[HSE06] Mg₃BeSe₄ (space group R3m): volume = 24.0 Å3/atom
[LC-ωPBE] Be₂LiNaP₂ (space group P-3m1): volume = 15.1 Å3/atom
[r²SCAN] MoTiCN (space group P2/m): formation energy from the elements = -0.84 eV/atom
[HISS] IrTi₃Sc₂ (space group R-3m): net magnetization = 0.84 μB per atom
[GGA-PBEsol] AlV₂ (space group I4/mmm): bulk resistivity × MFP, directional mean = 10.57 10⁻¹⁶ Ω m², in-plane ρλ product = 7.788 10⁻¹⁶ Ω m², out-of-plane (c-axis) ρλ product = 37.01 10⁻¹⁶ Ω m², ν_VRH = 0.243, aggregate compressional wave velocity VP = 7.511 km/s, shear sound speed (polycrystalline) = 4.373 km/s
[GGA-PBEsol] PdV (space group Pmma): density of electronic states g(E) within roughly 0.2 eV on either side of the Fermi level = 1.220 states/eV per atom, average vF = 2.741 10⁵ m/s
[HSE06+BSE] TlSbCl₆ (space group C2/m): lowest direct exciton binding energy = 1.681 eV, E_opt (first bright exciton) = 1.907 eV
[r²SCAN] GaAlIn₂P₃As (space group Cm), (010)-plane biaxial strain: +1%, cell clamped out of plane: E_strained − E_unstrained = 2.608 meV/atom, average in-plane stress (tensile positive) = 1.736 GPa